Computed values

tetragonal Hf₃ZrGe₄Sb₄ (space group I4mm) (at p = 2 GPa) was studied in PBEsol, where its lowest zone-center optical phonon frequency (negative if imaginary) equals 90.25 cm⁻¹.
Within optB88-vdW, orthorhombic AlInO₂Cl₂ (space group Pmm2) is found to have a lowest zone-center optical phonon frequency (negative if imaginary) of 70.19 cm⁻¹.
Within GAM, tetragonal Na₂TlNbO₄ (space group I4̄2m) is found to have a lowest zone-center optical phonon frequency (negative if imaginary) of 49.36 cm⁻¹, a ⟨ε∞⟩ of 3.546, an orientationally averaged refractive index in the long-wavelength limit of 1.883 and a refractive index difference ne − no of -0.068.
GaAlNAs (space group R3m) (on the lattice of GaAlNP) was studied in r2SCAN, where its lowest zone-center optical phonon frequency (negative if imaginary) equals 52.17 cm⁻¹.
Within r2SCAN, monoclinic Sc₂In₂AlN₅ (space group C2/m) is found to have a lowest zone-center optical phonon frequency (negative if imaginary) of 116.3 cm⁻¹, a lattice thermal conductivity at room temperature, averaged over x, y and z of 6.069 W m-1 K-1 and an orientation-averaged phonon thermal conductivity at room temperature for isotopically pure material of 6.071 W m-1 K-1.
monoclinic Ge₂Zn₃O₅ (space group Cm) was studied in r2SCAN, where its lowest zone-center optical phonon frequency (negative if imaginary) equals 62.16 cm⁻¹.
monoclinic Be₃ZnSeTe₃ (space group Pm) ((100) in-plane biaxial strain of +2%) was studied in r2SCAN, where its lowest zone-center optical phonon frequency (negative if imaginary) equals 58.81 cm⁻¹.
Mg2ZnO3 (space group P4/nmm) was studied in PBEsol, where its lowest zone-center optical phonon frequency (negative if imaginary) equals 112.2 cm⁻¹, its lattice thermal conductivity at room temperature, averaged over x, y and z equals 13.75 W m-1 K-1, its in-plane (⊥ c) lattice thermal conductivity at room temperature equals 15.96 W m-1 K-1, its lattice contribution to the c-axis thermal conductivity at room temperature equals 9.327 W m-1 K-1 and its orientation-averaged phonon thermal conductivity at room temperature for isotopically pure material equals 14.11 W m-1 K-1.
Within r2SCAN, tetragonal RuNiZn₂ (space group P4/mmm) is found to have a lowest zone-center optical phonon frequency (negative if imaginary) of 170.5 cm⁻¹.
Within r2SCAN, rhombohedral La₃Au₃SbP₂H₃ (space group R3) is found to have a lowest zone-center optical phonon frequency (negative if imaginary) of 50.88 cm⁻¹.
cubic CuInC₄N₄ (space group P4̄3m) was studied in r2SCAN, where its lowest zone-center optical phonon frequency (negative if imaginary) equals 54.76 cm⁻¹, its ⟨ε∞⟩ equals 2.655, its orientationally averaged refractive index in the long-wavelength limit equals 1.629 and its refractive index difference ne − no equals 0.000.
orthorhombic Li₂MgBr₄ (space group Cmmm) ([100], [001] shear strain component = +1.5%) was studied in PBE0, where its lowest zone-center optical phonon frequency (negative if imaginary) equals 61.31 cm⁻¹.
tetragonal TiAu₄ (space group I4/m) ((110) in-plane biaxial strain of +2.4%) was studied in AM05, where its lowest zone-center optical phonon frequency (negative if imaginary) equals 83.17 cm⁻¹.
Li4SrSb2 (space group R-3m) (+3% shear strain between [1-100] and [0001]) was studied in PET-OMat-S (machine-learned potential), where its lowest zone-center optical phonon frequency (negative if imaginary) equals 62.64 cm⁻¹.
monoclinic YAgTe₂ (space group C2/m) was studied in PET-OMAD-S (machine-learned potential), where its lowest zone-center optical phonon frequency (negative if imaginary) equals 59.55 cm⁻¹.
Within PBEsol, α-GeTe (space group R3m) (at 1.5 GPa) is found to have a lowest zone-center optical phonon frequency (negative if imaginary) of 70.02 cm⁻¹ and a lattice contribution to the c-axis thermal conductivity at room temperature of 4.886 W m-1 K-1. In experiments on GeTe (rhombohedral, R3m), the thermal conductivity is 8 W/(m K) (300 K, total, p-type with high carrier concentration).
orthorhombic MgZn₅Se₆ (space group Pmm2) was studied in PET-OMAD-S+D3(BJ) (machine-learned potential), where its lowest zone-center optical phonon frequency (negative if imaginary) equals 40.19 cm⁻¹, its lattice thermal conductivity at room temperature, averaged over x, y and z equals 10.62 W m-1 K-1 and its orientation-averaged phonon thermal conductivity at room temperature for isotopically pure material equals 10.99 W m-1 K-1.
Within r2SCAN, monoclinic Li₂PbI₄ (space group C2/m) is found to have a lowest zone-center optical phonon frequency (negative if imaginary) of 27.58 cm⁻¹, a ⟨ε∞⟩ of 4.134 and an orientationally averaged refractive index in the long-wavelength limit of 2.033.
rhombohedral Sn₉C (space group R3m) was studied in SevenNet-l3i5 (machine-learned potential), where its lowest zone-center optical phonon frequency (negative if imaginary) equals 18.21 cm⁻¹.
Sc2RuPd (space group P4/mmm) (on the lattice of Sc2RuNi) was studied in PET-OMat-S (machine-learned potential), where its lowest zone-center optical phonon frequency (negative if imaginary) equals 136.7 cm⁻¹.
Within r2SCAN, tetragonal SiO₂ (space group I4/m) is found to have a lowest zone-center optical phonon frequency (negative if imaginary) of 241.8 cm⁻¹.
Within r2SCAN, trigonal RbHgScF₆ (space group P312) (uniaxial strain ∥ [112̄0]: +1.2%) is found to have a lowest zone-center optical phonon frequency (negative if imaginary) of 42.02 cm⁻¹, a ⟨ε∞⟩ of 2.143 and an orientationally averaged refractive index in the long-wavelength limit of 1.464.
Pb4SnSSe4 (space group R3m) was studied in PBEsol, where its lowest zone-center optical phonon frequency (negative if imaginary) equals 31.72 cm⁻¹.
Within r2SCAN, orthorhombic Ca₂SnO₄ (space group Pbam) (at p = 3 GPa) is found to have a lowest zone-center optical phonon frequency (negative if imaginary) of 109.3 cm⁻¹, a ⟨ε∞⟩ of 3.659 and an orientationally averaged refractive index in the long-wavelength limit of 1.913.